First-principles data

Task: estimate the r2SCAN meta-GGA result for a Cu_Ba center in tetragonal perovskite BaTiO3 (remark: the perfect host is probably unstable at 0 K; the spin is unsure).
Answer: number of unpaired electrons in the +1 charge state 0.0, number of unpaired electrons in the 0 charge state 1, number of unpaired electrons in the -1 charge state 0.0 and Cu local moment for q = 0 (PAW sphere) 0.59 μB